Simulation summary

Calculations on Sr4Ta2O9 (space group P-3c1) with r2SCANh yield an optical permittivity ε_opt of 3.44, a lowest optical phonon frequency at Γ of 53 cm⁻¹ and a frequency of the highest optical mode at the Γ point (LO–TO splitting included) of 770 cm⁻¹. With r2SCANh, we obtain for Na2HgSiSe4 (space group I-4) an optical permittivity ε_opt of 4.96, a lowest optical phonon frequency at Γ of 33 cm⁻¹ and a frequency of the highest optical mode at the Γ point (LO–TO splitting included) of 444 cm⁻¹. With HSE06, on the structure from r2SCAN+U, we obtain for AlTi2O5 (space group Cmcm) an optical permittivity ε_opt of 38.80. With r2SCAN, we obtain for GaSI (space group Pca21) an optical permittivity ε_opt of 4.69.